Computed values

W3Si4(1 0 0) (space group I4/mmm), 6.3 Å thick by PBEsol -> theoretical energy band gap 0.00 eV